Simulation summary

PtSe2, sheet, two layers, turned 180°, Se over a deeper Se
functional: HSE06
remark: doubtful
ionization potential (IP): 5.38 eV

MgCl$_{2}$ (magnesium chloride), 2D form
functional: PBE+D3(BJ)
ionization potential (IP): 8.24 eV

GaSe (gallium selenide), 2D form, parallel bilayer, Se-on-Se stacking
functional: PBEsol+D3(BJ)
ionization potential (IP): 5.60 eV

Bi$_{2}$SeTe$_{2}$, 2D form, bilayer, 180° twist, Te on top of Te
functional: PBE+D3(BJ)
ionization potential (IP): 5.16 eV

BP (boron phosphide), 2D form
functional: revTPSS
ionization potential (IP): 5.13 eV

BiSbSe2Te, sheet
functional: r2SCAN+D3(BJ)
ionization potential (IP): 5.75 eV

PbSe (lead selenide), 2D form, parallel-stacked bilayer with Pb in the hollow position
functional: rev-vdW-DF2
remark: doubtful
ionization potential (IP): 6.14 eV

InTe (indium monotelluride), 2D form, parallel-stacked bilayer with Te in the hollow position
functional: PBE+D3(BJ)
ionization potential (IP): 4.99 eV

InSbSe$_{2}$Te, 2D form
functional: r²SCAN
remark: doubtful
ionization potential (IP): 5.90 eV

InGaTe2, sheet, two layers, turned 180°, Te over Te
functional: PBE+D3(BJ)
remark: doubtful
ionization potential (IP): 5.18 eV

MoTe$_{2}$ (molybdenum ditelluride), 2D form
functional: r²SCAN
ionization potential (IP): 5.00 eV

Ge$_{2}$SbBiSe$_{5}$, 2D form, parallel bilayer, Se-on-Se stacking
functional: HSE06
ionization potential (IP): 5.54 eV

ZrS$_{2}$ (zirconium disulfide), 2D form, parallel bilayer, S-on-S stacking
functional: rSCAN
ionization potential (IP): 6.75 eV

Sb2SSeTe, sheet, two layers, parallel, Te over S
functional: r2SCAN+D3(BJ)
remark: doubtful
ionization potential (IP): 5.89 eV

InS (indium monosulfide), 2D form, parallel bilayer, S-on-S stacking
functional: LDA
ionization potential (IP): 6.37 eV

MoS$_{2}$ (molybdenum disulfide), 2D form, parallel bilayer, S-on-S stacking
functional: rSCAN
ionization potential (IP): 5.94 eV